Formula  Space group  Case  Functional  Remark  Result
PbGe<sub>2</sub>Se<sub>3</sub>  P-3m1, No. 164  +1.6% (0001) biaxial strain, out-of-plane dimension fixed  DFT-PBEsol  -  energy relative to the unstrained cell 4.768 meV/atom; mean in-plane stress, positive in tension 2.047 GPa
ordered NbS<sub>0.25</sub>Se<sub>1.75</sub>  P3m1, No. 156  (0001)-plane biaxial strain: -1%  PBE+D3(BJ)  -  energy relative to the unstrained cell 3.008 meV/atom; mean in-plane stress, positive in tension -2.042 GPa
ZrSnS<sub>3</sub>Se  P3m1, No. 156  (0001)-plane biaxial strain: -2.4%  MACE-MPA-0+D3(BJ) (machine-learned potential)  -  energy relative to the unstrained cell 14.00 meV/atom; mean in-plane stress, positive in tension -4.258 GPa
Zr10Al6O  P-31m  -1.2% biaxial strain in the (11-20) plane  PET-MAD-S 1.6 (machine-learned potential)  -  energy relative to the unstrained cell 3.156 meV/atom; mean in-plane stress, positive in tension -2.090 GPa
InBi  F-43m  -2.4% biaxial strain in the (110) plane  optB88-vdW  -  energy relative to the unstrained cell 6.986 meV/atom; mean in-plane stress, positive in tension -1.209 GPa
Na2TiWO6  R3  -1% uniaxial strain along [11-20]  DFT-PBE  -  energy relative to the unstrained cell 0.520 meV/atom; uniaxial stress, positive in tension -1.413 GPa
Sc<sub>2</sub>Ga<sub>2</sub>Al<sub>3</sub>N<sub>7</sub>  Cm, No. 8  (001)-plane biaxial strain: -3.6%  DFT-PBEsol  -  energy relative to the unstrained cell 41.01 meV/atom; mean in-plane stress, positive in tension -20.23 GPa
WGeSiO<sub>6</sub>  P2, No. 3  (001)-plane biaxial strain: +2%  DFT-PBE  -  energy relative to the unstrained cell 4.946 meV/atom; mean in-plane stress, positive in tension 2.570 GPa
In<sub>4</sub>N<sub>3</sub>Cl<sub>3</sub>  Cm, No. 8  (001)-plane biaxial strain: +0.5%  DFT-PBEsol  -  energy relative to the unstrained cell 0.211 meV/atom; mean in-plane stress, positive in tension 0.401 GPa
calcite-type AlBO<sub>3</sub>  -  (0001)-plane biaxial strain: -1.5%  DFT-PBEsol  -  energy relative to the unstrained cell 7.301 meV/atom; mean in-plane stress, positive in tension -9.509 GPa
Li2CdZnP2  R3m  -4.5% uniaxial strain along [1-100], other dimensions held  PET-OMat-S (machine-learned potential)  -  energy relative to the unstrained cell 13.81 meV/atom; uniaxial stress, positive in tension -5.798 GPa
Tl<sub>2</sub>O  -  two-dimensional crystal, isotropic in-plane strain of +3%  DFT-r2SCAN  -  energy relative to the unstrained cell 8.108 meV/atom; mean in-plane stress, positive in tension 1.264 N/m
ordered Ge<sub>0.75</sub>Si<sub>0.25</sub>  P6<sub>3</sub>mc, No. 186  (0001)-plane biaxial strain: -1.6%  Tersoff (force field)  -  energy relative to the unstrained cell 6.959 meV/atom; mean in-plane stress, positive in tension -3.249 GPa
SnSb<sub>2</sub>Se<sub>2</sub>Te<sub>2</sub>  -  two-dimensional crystal, uniaxial Δa/a<sub>0</sub> = +3.2% at fixed transverse dimensions, with a the shortest lattice vector  DFT-PBE  -  energy relative to the unstrained cell 4.999 meV/atom; uniaxial stress, positive in tension 2.269 N/m
ordered Hf<sub>0.5</sub>Ti<sub>0.5</sub>Se<sub>2</sub>  -  two-dimensional crystal, uniaxial Δa/a<sub>0</sub> = +4% at fixed transverse dimensions, with a the shortest lattice vector  DFT-PBE  -  energy relative to the unstrained cell 10.41 meV/atom; uniaxial stress, positive in tension 2.287 N/m
ZrSnS<sub>2</sub>Se<sub>2</sub>  -  two-dimensional crystal, isotropic in-plane strain of +3%  PET-MAD-S 1.6 (machine-learned potential)  -  energy relative to the unstrained cell 17.67 meV/atom; mean in-plane stress, positive in tension 2.192 N/m
MoW3Se8  -  sheet, +1% biaxial strain in its plane  GFN1-xTB (tight binding)  -  energy relative to the unstrained cell 2.210 meV/atom; mean in-plane stress, positive in tension 1.106 N/m
wurtzite GaSb  P63mc  -0.5% biaxial strain in the (0001) plane  DFT-PBEsol  -  energy relative to the unstrained cell 0.575 meV/atom; mean in-plane stress, positive in tension -0.609 GPa
Hf<sub>3</sub>ZrCN<sub>3</sub>  R3m, No. 160  -0.5% strain applied along the [0001] axis  PET-OMat-S (machine-learned potential)  -  energy relative to the unstrained cell 0.301 meV/atom; uniaxial stress, positive in tension -1.594 GPa
ordered Ga<sub>0.5</sub>Al<sub>1.5</sub>O<sub>3</sub>  R3, No. 146  -3% strain applied along the [0001] axis  MACE-MPA-0 (machine-learned potential)  -  energy relative to the unstrained cell 9.097 meV/atom; uniaxial stress, positive in tension -10.53 GPa
alpha-BeSO<sub>4</sub>  -  under uniaxial strain of -3% in the [110] direction, other dimensions fixed  DFT-PBEsol  -  energy relative to the unstrained cell 2.799 meV/atom; uniaxial stress, positive in tension -1.920 GPa
BaSrIrO<sub>4</sub>  I4mm, No. 107  +4.5% shear, axes [110] and [001]  MACE-MPA-0 (machine-learned potential)  -  energy relative to the unstrained cell 3.987 meV/atom; shear stress 1.885 GPa
ordered Mg<sub>0.5</sub>Zn<sub>0.5</sub>O  Pmn2<sub>1</sub>, No. 31  +1% strain applied along the [010] axis  PET-OMat-S (machine-learned potential)  -  energy relative to the unstrained cell 0.265 meV/atom; uniaxial stress, positive in tension 0.676 GPa
ordered Hf<sub>0.25</sub>Zr<sub>0.75</sub>O<sub>2</sub>  Pmm2, No. 25  under uniaxial strain of +2.4% in the [001] direction, other dimensions fixed  PET-OMAD-S+D3(BJ) (machine-learned potential)  -  energy relative to the unstrained cell 6.023 meV/atom; uniaxial stress, positive in tension 6.993 GPa
bcc Cs  -  (111)-plane biaxial strain: -1.5%  SevenNet-l3i5 (machine-learned potential)  doubtful: the result may have an error that comes from the set-up or the analysis  energy relative to the unstrained cell 0.000 meV/atom; mean in-plane stress, positive in tension 0.000 GPa
InAlO<sub>3</sub>  P6<sub>3</sub>/mmc, No. 194  +1% strain applied along the [0001] axis  DFT-PBEsol  -  energy relative to the unstrained cell 0.716 meV/atom; uniaxial stress, positive in tension 2.328 GPa
La<sub>4</sub>ZnAs<sub>4</sub>O  P-43m, No. 215  (001)-plane biaxial strain: +1.5%  DFT-PBEsol  -  energy relative to the unstrained cell 4.568 meV/atom; mean in-plane stress, positive in tension 1.988 GPa
rock-salt LiCl  Fm-3m  +2% uniaxial strain along [111]  PET-MAD-S 1.6 (machine-learned potential)  -  energy relative to the unstrained cell 1.308 meV/atom; uniaxial stress, positive in tension 1.246 GPa
zinc-blende AlP  F-43m  -1.2% biaxial strain in the (110) plane  PBE+D3(BJ)  -  energy relative to the unstrained cell 3.276 meV/atom; mean in-plane stress, positive in tension -2.172 GPa
Sc2TiSiO7  Cm  -2.4% biaxial strain in the (001) plane  DFT-PBE  -  energy relative to the unstrained cell 10.95 meV/atom; mean in-plane stress, positive in tension -5.709 GPa
NiS  Fm-3m  +1% biaxial strain in the (001) plane  WC  doubtful: it includes the strain energy of another functional's geometry  energy relative to the unstrained cell 1.581 meV/atom
ordered Ge<sub>0.5</sub>Si<sub>0.5</sub>O<sub>2</sub>  C2, No. 5  +1.5% strain applied along the [001] axis  DFT-PBEsol  -  energy relative to the unstrained cell 0.121 meV/atom; uniaxial stress, positive in tension 0.169 GPa